Computed values

Within strained cells' stresses (r2SCAN), CuAu2VTe4 (P-42m, tetragonal) (temperature: 600, bands: hse06, carriers: holes, doping: 19) is found to have a longitudinal elastic constant supplied to AMSET of 53 GPa.

BiSbTe3 (R3m, rhombohedral) was studied in strained cells' stresses (r2SCAN+rVV10), where its longitudinal elastic constant supplied to AMSET equals 56 GPa.

Within strained cells' stresses (r2SCAN+rVV10), Ga2Se5 (C2, monoclinic) (temperature: 900, bands: hse06, carriers: holes, doping: 19) is found to have a longitudinal elastic constant supplied to AMSET of 38 GPa.

ZnAlSbTe (R3m, rhombohedral) was studied in strained cells' stresses (r2SCAN+rVV10), where its longitudinal elastic constant supplied to AMSET equals 93 GPa.